Simulation summary

compound, space group, case, functional, remark, log₁₀ Dtr of Rb (or upper bound) at 600 K for a vacancy fraction of 2% on its sublattice (universal-potential MD) [cm²/s], base-10 logarithm of the rubidium ion conductivity (or its upper limit) at 600 K with 2% vacancies on the rubidium sublattice from molecular dynamics using a universal machine-learning potential [S/cm]
Rb3CuO3, Cmcm, "element: Rb, temperature: 600, vacancies: 2", "PET-OMat, by classical dynamics", an upper limit, -6.23, -1.50